Simulation summary

Task: estimate the r²SCAN result for the Va_V⁰ defect in VHf2TaC4 (R-3m) (32-atom supercell).
Answer: density of states within about 0.4 eV of the Fermi level 0.281 states/eV per atom

Q: What does HSE12 give for HfZr5N6 (P-6m2)?
A: The density of states within about 0.4 eV of the Fermi level is 0.171 states/eV per atom.

Q: What does HISS give for delafossite PdCoO2 (R-3m)?
A: The density of states within about 0.4 eV of the Fermi level is 0.067 states/eV per atom.

Task: estimate the optPBE-vdW result for Pb substituting for Ge in SnCoGe (F-43m) (1 in 8).
Answer: density of states within about 0.4 eV of the Fermi level 0.662 states/eV per atom

Q: What does GGA-PBEsol give for the v_W⁰ defect (site 2 of 3) in Nb11W5 (Pm-3m) (32-atom supercell)?
A: The density of states within about 0.4 eV of the Fermi level is 1.026 states/eV per atom.

Q: What does r²SCAN+SOC give for the Ge_Al defect (next to 6 Al and 8 Ru) in Ru3AuAl4 (Pmmm) (1/16 substitution)?
A: The density of states within about 0.4 eV of the Fermi level is 0.189 states/eV per atom.

Q: What does GGA-PBEsol give for a neutral O interstitial in Ga3AlNAs3 (Pmm2) (32-atom cell)?
A: The density of states within about 0.4 eV of the Fermi level is 0.037 states/eV per atom.

Task: estimate the GGA-PBEsol result for the v_Ta⁰ defect in TaNi3 (Pm-3n) (32-atom supercell).
Answer: density of states within about 0.4 eV of the Fermi level 0.951 states/eV per atom

Task: estimate the HSE result for a neutral Ge vacancy (next to 2 C and 2 Si) in Ge5Si9C2 (Pmm2) (32-atom cell).
Answer: density of states within about 0.4 eV of the Fermi level 0.093 states/eV per atom

Task: estimate the r²SCAN result for the v_Pt⁰ defect (site 1 of 5) in Pt5Se8Te2 (P3m1) (45-atom supercell).
Answer: density of states within about 0.4 eV of the Fermi level 0.298 states/eV per atom

Q: What does r²SCAN+SOC give for TiNb15 (Pm-3m)?
A: The density of states within about 0.4 eV of the Fermi level is 1.418 states/eV per atom.

Q: What does r²SCAN+rVV10 give for Sn4O3Se3Te2 (Pm)?
A: The density of states within about 0.4 eV of the Fermi level is 0.193 states/eV per atom.

Q: What does r²SCAN give for the In_Si defect in Ni7Si (Fm-3m) (1/4 substitution)?
A: The density of states within about 0.4 eV of the Fermi level is 0.946 states/eV per atom, the net spin moment of the cell is 15.16 μB and the largest spin moment on one atom is 0.852 μB.

Task: estimate the AM05 result for the In_Zn defect in YZnGe (P63/mmc) (25% In-doped).
Answer: density of states within about 0.4 eV of the Fermi level 0.322 states/eV per atom

Q: What does r²SCAN give for the Pt_Ni defect (12-fold site) in ZrNi5Si (P4/mmm) (1/20 substitution)?
A: The density of states within about 0.4 eV of the Fermi level is 0.319 states/eV per atom.

Task: estimate the HSE result for the Ta_Mo defect in A15 Mo3Ir (4.17% Ta-doped) (remark: doubtful: the cells may differ in a second way, such as a distortion that only some of them made, so their differences needn't come from the stated change).
Answer: density of states within about 0.4 eV of the Fermi level 0.782 states/eV per atom